Calculated properties

At the HSE06 level, a ruthenium atom occupying a zirconium lattice site in monoclinic ZrO₂ (charge 0, spin 1, about C1 symmetry, nucleus: O with 1 Ru at 1.89 Å and 2 Zr at 2.11 to 2.21 Å, 1.89 Å from the atom with the most spin) shows a PAW-sphere p spin population of the atom of 0.119 electrons.

At the DD-r2SCAN level, a technetium atom occupying a silicon lattice site in beta-Si₃N₄ (μ_tot(q = +1) = 2 μB, μ_tot(q = 0) = 1 μB) shows a ΔQ (+1/0) of 1.13 amu^½ Å and a maximum ionic displacement between the +1 and 0 charge states of 0.09 Å.

At the HSE06 level, a pair made of a gallium atom occupying a silicon lattice site and a tin atom occupying a silicon lattice site in α-quartz SiO₂ (charge 0, spin 1/2, about C1 symmetry, nucleus: Si with 4 O at 1.59 to 1.62 Å, 3.34 Å from the atom with the most spin) shows a Voronoi spin population of the atom of -0.001 electrons.

According to harmonic transition-state theory on rev-vdW-DF2, the elementary step SiBr₂N(CH₃)₂* → N(CH₃)₂* + SiBr₂* over Si/Ti-terminated C54-TiSi₂(131) with lattice axes ordered a < b < c (remark: this method missed its lab check on barriers; a bond is so stretched that an adsorbate may be little more than its pieces; only an estimate, as no saddle converged; a reactant or product has no intact minimum; further bonds break past the saddle) has a lg(k_fwd/s⁻¹) at 200 °C of 5.0, a lg(k_fwd/s⁻¹) at 300 °C of 6.3 and a lg(k_fwd/s⁻¹) at 400 °C of 7.3.

At the HISS level, a pair made of a phosphorus atom occupying a carbon lattice site and a phosphorus atom occupying a silicon lattice site in 4H-SiC (at the h site of C and the k site of Si, spin moment 1 μB in charge state +1 and 0 μB in charge state 0) (remark: one charge is never the lowest (negative U); such barriers missed their lab check, and real ones can be far lower) shows a ΔEb for e⁻ capture (Marcus), initial charge state +1 of 0.00 eV and a Marcus hole-capture barrier, q = 0 of 1.24 eV.

According to r2SCAN+rVV10, W(CO)₆ on the bare (0001) facet of hexagonal La₂O₃ (undissociated, 0.83 molecules/nm²) has a shortest O-La bond length between adsorbate and surface of 2.53 Å, a shortest C-La bond length between adsorbate and surface of 3.06 Å, a shortest C-O bond length between adsorbate and surface of 1.35 Å, a largest-magnitude change in W-C bond length on adsorption (signed) of 0.207 Å and a largest-magnitude change in C-O bond length on adsorption (signed) of 0.108 Å.

According to r2SCAN ΔSCF on r2SCAN+rVV10 geometries, a surface O atom (bonded to 2 Ga, and to Zr of the adsorbate; 1.6 Å below the adsorbate-free surface's top heavy atom) beside the adsorbed product of the step O-H* + ZrCp(NMe2)3 → O-Zr(C5H5)(NMe2)2* + HNMe2 on hydroxylated (010) face of beta-Ga₂O₃ bearing 5.8 terminal and 5.8 bridging OH groups per square nanometer (surface concentration Γ = 0.73 nm⁻²) (remark: its lab check passed, but had no case like this; the product may have lower forms) has an EB(O 1s) (adsorbate-free surface E_vac = 0, calibrated to one experimental line) of 535.07 eV, an O 1s relative binding energy (substrate line set to zero) of -0.66 eV, an initial-state component of the O 1s binding energy shift with respect to the substrate line of -0.47 eV and a final-state (screening) contribution to the O 1s binding energy shift from the substrate line of -0.19 eV.

According to r2SCAN, the recoil ejection of WCl from the surface of initially clean W(110) with 7.1 Cl atoms added per nm² (outward-normal kick to the whole WCl group incl. shared ligands, 10 W-W, 1 W-Cl and 2 Cl-W bonds to the surface, W 1.93 Å below the highest atom, 0.85 nm² cell, 0 K) has a mean length of its W-W bonds to the surface before the kick of 2.91 Å, a r(W–Cl) of the bond to the substrate prior to the kick of 2.67 Å, a mean chlorine-tungsten bond length to the surface before the kick of 2.52 Å, a d(W-Cl) within the group, prior to the kick of 2.68 Å, a net charge of the group from Bader analysis before the impulse of -0.35 e and a Bader charge on the kicked W atom before the kick of 0.23 e.

At the r2SCAN level, a pair made of a tantalum atom occupying a hafnium lattice site and an oxygen monovacancy in ordered Hf₀.₅Zr₀.₅O₂ (No. 7) (atomically ordered alloy, global-minimum geometry for each charge state q) (remark: not checked against measurements) shows a relaxation volume (charge state +1, electron reservoir at the VBM) of -5.2 Å3, a defect relaxation volume in charge state +1 at EF = E_CBM of -3.1 Å3, a linear strain dependence of the formation energy under in-plane biaxial tension on (001), defect charge +1, Fermi level pinned at the valence band edge of 52 meV/% and a ∂E_form/∂ε for [100] uniaxial loading with free lateral relaxation, tensile strain positive, charge +1, Fermi energy at the VBM of -6 meV/%.

According to HISS + transition-state theory with a kT/h prefactor, V_O near the a-SiO₂/β-Ga₂O₃(-201) interface (0.4 Å into the amorphous SiO2 from interface 1, total charge 0, reaction: the O vacancy + H2 → 2 H on its cations) (remark: one path at one site in one model; not checked against measurements) has a log10 of the ZPE-corrected forward rate constant in s⁻¹ at 125 °C of 8.1, a log10 of the ZPE-corrected forward rate constant in s⁻¹ at 400 °C of 10.3, a base-10 logarithm of the reverse rate constant (s⁻¹) including zero-point energy at 125 °C of -28.7 and a base-10 logarithm of the reverse rate constant (s⁻¹) including zero-point energy at 400 °C of -11.4.

According to RPBE on r2SCAN geometries, platinum diffusion by exchange with a vacancy in MoP (No. 187) (substitutional on the Mo site, paired with a Mo vacancy, chemical potentials limited by the elemental phases or spontaneous vacancy formation, competing compounds neglected) (remark: the same calculation in r2SCAN missed its lab check; a structure wasn't relaxed in its final electronic state; a saddle isn't fully relaxed; an upper bound; diffusion in real samples may be far faster) has an activation energy of diffusion with equilibrium vacancies, Mo-rich of 5.42 eV and an activation energy of diffusion with equilibrium vacancies, P-rich of 4.17 eV.

According to r2SCAN on HSE06 geometries, Ir on Ti's site in rutile TiO2 (P42/mnm) (charge +1, spin 1, about D2h symmetry, nucleus: O with 3 Ti at 1.94 to 1.98 Å, 4.57 Å from the atom with the most spin, mean of 8 alike) has a Voronoi spin population of the atom of 0.005 electrons.

At the r2SCAN on r2SCAN+rVV10 geometries level, the reaction Si-O + HCl → Si-Cl + H-O of one molecule with one Si-O bond in non-crystalline SiOₓ of composition x = 1.75 (Si₄₀O₇₀ cell) (typical-bond average, N = 3) (remark: barely checked against measurements; the glass is a bond-switching model; probably about 0.2 eV too low, to judge by coupled cluster on molecules) shows a ΔE‡ (relative to the separated gas molecule and glass) of 2.01 eV and a reaction barrier measured from the molecule's most stable state beside the bond of 1.61 eV.

At the r2SCAN level, cleavage through a sheet of interstitial O in the (100) plane of TiN (Fm-3m) (2.79 O per nm² or 1 per 4 primitive cells of the plane, neutral cell, cut between atomic planes 2.12 Å apart, with Ti and N outermost on both sides, with O on the relaxed surface after cleaving) shows a work function φ (of the face with O) of 5.55 eV.

According to r2SCAN, an O atom (bonded to 3 In and 1 Ga; 2.83 Å from the defect) at interstitial H (charge -1; as a hydroxyl; nearest metals In at 2.6 Å, In at 2.6 Å, Ga at 2.7 Å, In at 2.7 Å and Ga at 3.0 Å) in amorphous In-Ga-Zn oxide (In:Ga:Zn = 3:2:1) (remark: such values missed their lab check; a learned potential made the glass; it may ionize in a larger cell; metals trap two of the electrons, and in HSE06 such forms are almost never as stable as charge +1) has a NQCC C_Q for ¹⁷O of 1.95 MHz and an asymmetry ηQ of the quadrupole coupling tensor of 0.82.

At the harmonic transition-state theory on rev-vdW-DF2 level, *CH₃OH → *CH₃O + *H on CO*-precovered Ir(111), 3.9 CO* nm⁻² (lateral cell area: 1.03 nm²) (remark: this method missed its lab check on clean surfaces' barriers) shows a lg(k_fwd/s⁻¹) at 200 °C of 6.7, a lg(k_fwd/s⁻¹) at 300 °C of 7.7, a lg(k_fwd/s⁻¹) at 400 °C of 8.4 and a base-10 logarithm of the per-site reverse rate constant in s⁻¹ at 300 °C and unit coverages of 9.6.